alpha-TiY$_2$O$_5$, interstitial Y (Y$_\text{i}$) by r2SCAN with HSE06 band edges (remark: further charges may be stable) => unpaired-spin count for q = +1 2